Calculated properties

compound & space group & system & functional & remark & result \\
\hline
a-InGaZnO (In:Ga:Zn = 1:2:1) & - & Ga atom (bonded to 4 O; 3.27 Å from the defect) at interstitial H (charge +1; as a hydroxyl; nearest metals Ga at 2.3 Å, Ga at 2.6 Å, In at 2.7 Å, Ga at 2.8 Å and In at 3.0 Å) & LAK on r2SCAN geometries & such values missed their lab check; a learned potential made the glass & ⁷¹Ga quadrupole coupling constant (C_Q) 24.0 MHz \\
single Ni adatom on 1.5% biaxially tensile-strained Au(111) & - & - & RPBE & the same calculation in r2SCAN+rVV10 missed its lab check on metal adatoms & atomic adsorption energy with respect to the isolated atom (negative means binding) -2.587 eV \\
a single N adatom on monolayer 1T-HfS2 & - & - & HSE06+D3(BJ)//r2SCAN+rVV10 & not checked against measurements; the adatom is metastable, as it's lower once it enters or rearranges the surface & atomic adsorption energy with respect to the isolated atom (negative means binding) -1.613 eV \\
Ir(EtCp)(chd) adsorbed on Ir(211) precovered with 5.5 H per nm² & - & 1.82 nm² cell, chd: 1,3-cyclohexadiene & r2SCAN+rVV10//rev-vdW-DF2 & the same calculation in rev-vdW-DF2 missed its lab check on clean surfaces; an adsorbate's ring lies on the surface, and has nearly left its metal & ΔE$_{ads}$ (negative for stable adsorption) -4.27 eV; shift in adsorption energy vs. the clean surface (positive if weaker) 1.42 eV \\
a-InGaZnO (In:Ga:Zn = 1:3:6) & - & O atom (neighbours Ga at 1.94 Å (which has 5 O), Zn at 2.04 Å (4 O), Zn at 2.19 Å (4 O), Zn at 2.22 Å (5 O)), pristine, quenched model 5, 1 eV broadening, energies calibrated against the measured ZnO peak & LAK with a full core hole on r2SCAN geometries & such values missed their lab check; a learned potential made the glass & X-ray absorption onset E$_{onset}$ at the O K edge (0.25 Mb criterion) 531.57 eV; O K-edge absorption centroid position in the 528–548 eV window 538.38 eV; O K-edge XANES peak energy (peak 1 of 3) 533.9 eV; absorption peak position E$_{peak}$ at the O K edge (peak 2 of 3) 537.3 eV; hν at O K-edge XAS peak 3 of 3 545.8 eV \\
HfO$_2$ on InGa$_3$Zn$_2$O$_8$ (both amorphous) & - & O atom (bonded to 2 Ga at 1.96 to 1.99 Å, 1 In at 2.07 Å and 1 Zn at 2.15 Å; 4.0 Å from the defect's centre; 2.6 Å into the amorphous InGa3Zn2O8 from the interface) at an O vacancy with 2 N in place of 2 O beside it (charge 0; 0.2 Å into the amorphous InGa3Zn2O8 from the interface) in a stack & PBEsol ΔSCF on HSE06 geometries & atoms' shifts narrowly missed their lab check; one small model of the interface; includes a wider rearrangement of the stack; atoms move off their sites & O 1s chemical shift relative to the same atom in the absence of the defect 0.71 eV; initial-state component of the O 1s CLS vs. the same atom in the defect-free cell 0.90 eV; ΔE$_B$^final(O 1s), screening term only, vs. the same atom without the defect -0.19 eV \\
interstitial H in amorphous In-Zn oxide (In:Zn = 2:1) & - & 168-atom sample no. 3 & r2SCAN + transition-state theory & a learned potential made the glass; the activation energy is too high, to judge by measurements & log10 diffusion coefficient (cm²/s) of the defect with charge +1 at T = 200 °C -18.1; log10 diffusion coefficient (cm²/s) of the defect with charge +1 at T = 300 °C -15.2 \\
Ni2Si & Pnma & added Co atom, having taken the site of one Ni, which it pushed off & r²SCAN & - & partial charge on cobalt from Bader analysis 0.01 e; Co magnetic moment 0.91 Bohr magnetons; trace of the relaxation volume tensor 17.7 Å^3; shortest cobalt-silicon distance 2.33 Å; shortest cobalt-nickel distance 2.56 Å \\
interstitial Si near the interface of HfO2/SiO2 on Si(001) & - & 1.7 Å into the amorphous SiO2 from interface 2, the first interface of SiO2 with HfO2, bonded to 2 O at charge +2, bonded to 3 O + 1 Si at charge 0 & HSE06 & one site in one model; one charge is only metastable; includes a wider rearrangement of the stack; the defect moves or rebonds away from this site; not converged with the cell's size; this method missed its lab check; includes rebonding & ΔQ between the relaxed geometries of charge states +1 and 0 26.8 amu^½ Å \\
the sublimation Ca2(iPr-guan)4(s) → Ca2(iPr-guan)4(g) & - & molecular crystal, space group P-1, 2 formula units per primitive cell, hypothetical packing copied from the Sr analogue & PBE0-D4//rev-vdW-DF2 & the same calculation in rev-vdW-DF2 missed its lab check on differences between like compounds & static energy of sublimation ΔE$_{sub}$, phonons and molecular vibrations excluded 150.4 kJ/mol; sublimation enthalpy at 298 K from the static energy with a −2RT correction 145.5 kJ/mol; ΔE$_{disp}$ (D4 part of the static sublimation energy) 189.7 kJ/mol \\
O vacancy with added H near the amorphous La$_2$O$_3$/amorphous SiO$_2$ interface & - & 6.0 Å from interface 1 on the amorphous SiO$_2$ side & HSE06 & one site in one model; not checked against measurements & H binding energy at fixed charge state q = 0 (free-atom reference, positive = bound) 1.48 eV \\
reaction Ru(dmpd)2* → Ru(dmpd)* + dmpd* on Ru(10-11) & - & dmpd: 2,4-dimethylpentadienyl & optB88-vdW//rev-vdW-DF2 & this method puts whole depositions too far uphill & surface reaction energy ΔE, each adsorbate in its own cell -3.63 eV \\
Rh & Fm$\bar{3}$m, cubic & randomly distributed substitutional F on Rh sites, concentration of 5.8 per 100 host sites & r2SCAN on PBEsol geometries & many defects may have changed form on relaxing & DOS at E$_F$ 1.2 states/(eV atom) \\
thermal Ni(Me-amd)2/O$_2$/CH$_3$OH ALD process for Ni on Ni(111) & - & doses: 10 Pa for 2 s then 100 Pa for 10 s then 100 Pa for 10 s, with 5 s purges, Me-amd: N,N'-dimethylacetamidinate & a mean-field microkinetic model on optB88-vdW//rev-vdW-DF2 (worse than guessing on published processes) & this model missed its lab check; the model has no sink for the precursor's carbon, so any that stays limits growth; no sign that the precursor is stable; saturation is unsure, as dense layers rebuild the surface & highest temperature of the ALD window, scanned from 50 to 400 °C 400 °C \\
Ge-doped BAs (F-43m, 5.7×10²⁰ cm⁻³, 1.56% of As sites substituted) & - & neutral dopants in a periodic supercell, undoped r2SCAN lattice parameters, without SOC & LAK on r2SCAN geometries & not checked against measurements & ε$_v$ − ε$_F$ for the undoped host with a jellium background at matched hole concentration 0.249 eV \\
monoclinic HfO2 & P21/c & F on O's site next to Ti on Hf's site, charge 0, spin 1/2, on the O site with 3 Hf at a mean 2.08 Å, about C1 symmetry, nucleus: Hf with 7 O at 2.06 to 2.26 Å, 3.33 Å from the atom with the most spin & HSE06 & hardly checked against measurements for such a metal; the isotropic part lacks core polarization & isotropic component of the ¹⁷⁷Hf hyperfine tensor 8.60 MHz; ¹⁷⁷Hf dipolar HFC A$_{dip}$ (A∥ = A$_{iso}$ + 2A_dip) 0.25 MHz \\
splitting of Si(OH)$_2$F–CH$_3$ (a cluster mimicking low-k organosilica) at the Si–C bond by NH$_2$O⁻ under aqueous conditions & - & associative pathway, 3 additional explicit waters, etchant concentration 1 mol/L & DLPNO-CCSD(T)/CBS//B3LYP-D4 plus ωB97M-V/SMD solvation & this method missed its lab check & ΔG$_{PC}$ relative to isolated reactants (T = 25 °C) -115.1 kJ/mol \\
a-InZnO (In:Zn = 5:1) & - & O atom (bonded to 4 In; 3.37 Å from the defect) at an O vacancy holding two H (charge 0; as two H on metals; the missing O was bonded to 3 In; nearest metals In at 2.0 Å, In at 2.1 Å, In at 2.2 Å, In at 3.3 Å and Zn at 3.3 Å) & LAK on r2SCAN geometries & such values missed their lab check; a learned potential made the glass & ¹⁷O quadrupole coupling C_Q (eQV_zz/h) 3.02 MHz \\
monoclinic ZrO$_2$ & P2$_1$/c, monoclinic & $\mathrm{Se_{O}}$, O site with 4 Zr ligands, mean bond length 2.21 Å, net spin moment 0 μB when the charge is +6 and 1 μB when it is +5, metastable geometry at charge +6 & r²SCAN & it has rearranged away from the named sites; one charge is never the lowest (negative U); an unsure charge correction; other motions may carry the capture; the carrier changes its orbital on the way; one vibration describes it poorly; from an extrapolated curve; such barriers missed their lab check, and real ones can be far lower & Marcus activation energy for electron capture by the defect in charge state +6 0.37 eV \\
β-Si$_3$N$_4$(0001) surface terminated with 6.0 NH$_2$ and 6.0 NH per nm² & - & band of the antisymmetric N-H stretch of weakly hydrogen-bonded NH2 bonded to Si (5 modes per cell) at the reacting site before the step N-MoF5* + NH3 → N-MoF4(NH2)* + HF (earlier: MoF6 binds at N-H and loses F as HF; one surface proton had also moved), 1.5 nm² per periodic cell & rev-vdW-DF2 & - & mean bond length ⟨r⟩ of the stretching bonds 1.020 Å \\
clean Mo(110) & - & C atom (bonded to 3 H and O) of intact adsorbed Hf(MeCp)2Me(OMe), 0.65 nm⁻² coverage & r2SCAN+rVV10 & partly dissociated, with a bond stretched by over 18%; at best metastable, as a reacted form is lower & shortest C–H bond length 1.09 Å; C-H bond length (max) 1.10 Å; bond length d(C-O) 1.42 Å; height relative to the topmost heavy atom of the surface before adsorption 3.1 Å \\
a regular Si-N bond near the interface of nitrided SiO2 on Si(110) & - & 0.2 Å into the amorphous SiO2 from interface 1, total charge 0, reaction: Si-N + H2 → Si-H + H-N & r²SCAN & one path at one site in one model; may include a change elsewhere in the stack; only H's modes are counted; not checked against measurements & change in forward barrier height due to zero-point energy, for hydrogen -0.023 eV; change in forward barrier height due to zero-point energy, deuterated -0.017 eV; zero-point vibrational energy correction to the reverse activation barrier, ordinary hydrogen (¹H) -0.120 eV; ΔZPE of the reverse barrier with deuterium -0.085 eV; zero-point energy correction to the reaction energy, with hydrogen 0.097 eV; zero-point vibrational energy (ZPVE) correction to the energy of reaction, deuterium case 0.069 eV \\
ZnSe (F-43m) with N on 1.56% of the Se sites (3.4×10²⁰ cm⁻³) & - & periodic array of neutral dopants, at the undoped r2SCAN lattice, no spin-orbit coupling & r²SCAN & the same calculation in HSE06 missed its lab check & theoretical doping-induced band gap change between the host-like band edges -0.074 eV \\
2H-WS2 (P63/mmc) with Ru on 4.17% of the W sites (7.7×10²⁰ cm⁻³) & - & bulk layered crystal, periodic array of neutral dopants, at the undoped r2SCAN+rVV10 lattice, site symmetry mm2, no spin-orbit coupling & TASK on r2SCAN+rVV10 geometries & not checked against measurements; another form is close in energy, and other methods may prefer it & height of the conduction valley at 0.25 of the K-to-H distance above the conduction band minimum in the pristine host 0.023 eV; change on doping of the conduction-band valley energy at 0.25 from K to H relative to E$_C$ -0.040 eV \\